Calculated properties

| Formula | Symmetry | Case | Functional | Remark | Result |
|---|---|---|---|---|---|
| Ag2BiSbSe4 | Imma | N on Se's site, site 8h at 0 0.0 0.25 | r2SCAN with HSE06 band edges | - | transition level above valence band (0/-1) 0.00 eV; transition level below conduction band (0/-1) 0.66 eV |
| Ga<sub>0.625</sub>Mo<sub>0.375</sub>P | F-43m | random-alloy phase | r2SCAN meta-GGA | The cell didn't keep the structure that is given, since its atoms lie 0.36 Å (rms) from their sites, so its values are those of a distorted form | mixing energy 67.2 meV/atom; interaction parameter 0.574 eV per shared site; density 4.64 g/cm³; volume above Vegard's law -2.1 % |
| monoclinic MgSn<sub>2</sub>F<sub>6</sub> | P2<sub>1</sub>/c | (010) slab, F-terminated, with F and SnF beneath | r2SCAN meta-GGA | - | filled surface states above valence top 0.23 eV; tensile surface stress averaged over directions 0.1 N/m |
| cubic LuNi<sub>2</sub>O<sub>4</sub> | Fd-3m | - | r2SCAN meta-GGA | - | nearest neighbours (Ni–O) 2.02 Å; nearest neighbours (Lu–O) 2.08 Å |